Calculated properties

According to DFT (r2SCAN), fcc K has a density of states within about 0.4 eV of the Fermi level of 0.770 states/eV per atom.